MS0 gives SiC2N4 in Pn-3m, no. 224 an average volume per atom of 20.8 A^3/atom.
hybrid DFT (HSE06) gives Ba2SO in P-4m2 an average volume per atom of 33.1 A^3/atom.
SevenNet-l3i5 (machine-learned potential) gives ordered Ba0.5Sr0.5RuTeO6 in C2, no. 5 an average volume per atom of 15.3 A^3/atom.
r²SCAN+D3(BJ) predicts that V2PtTe6 in C2/m, no. 12 has an average volume per atom of 25.9 A^3/atom.